{"compound": "Mg5 Zn6", "space_group": "Cmmm, No. 65", "method": "r²SCAN", "plasma frequency [eV]": 6.55, "rms Fermi velocity [×10⁵ m/s]": 10.5, "resistivity times mean free path [×10⁻¹⁶ Ω m²]": 12.7, "lowest plasma frequency [eV]": 5.46, "highest plasma frequency [eV]": 7.17, "resistivity times mean free path along best axis [×10⁻¹⁶ Ω m²]": 10.6}
{"compound": "Mo1 Ni2 Pt6", "space_group": "C2/m, No. 12", "method": "r²SCAN", "plasma frequency [eV]": 3.41, "rms Fermi velocity [×10⁵ m/s]": 2.69, "resistivity times mean free path [×10⁻¹⁶ Ω m²]": 12.8, "lowest plasma frequency [eV]": 3.13, "highest plasma frequency [eV]": 3.67, "resistivity times mean free path along best axis [×10⁻¹⁶ Ω m²]": 10.7}
{"compound": "Bi2 Mg2 Pd1", "space_group": "Ibam, No. 72", "method": "r²SCAN", "plasma frequency [eV]": 4.12, "rms Fermi velocity [×10⁵ m/s]": 6.19, "resistivity times mean free path [×10⁻¹⁶ Ω m²]": 18.9, "lowest plasma frequency [eV]": 3.90, "highest plasma frequency [eV]": 4.36, "resistivity times mean free path along best axis [×10⁻¹⁶ Ω m²]": 17.5}
{"compound": "Al6 Ca1 Pt1", "space_group": "P4/mmm, No. 123", "method": "r²SCAN", "plasma frequency [eV]": 5.14, "rms Fermi velocity [×10⁵ m/s]": 8.03, "resistivity times mean free path [×10⁻¹⁶ Ω m²]": 16.0, "lowest plasma frequency [eV]": 4.54, "highest plasma frequency [eV]": 5.42, "resistivity times mean free path along best axis [×10⁻¹⁶ Ω m²]": 14.7}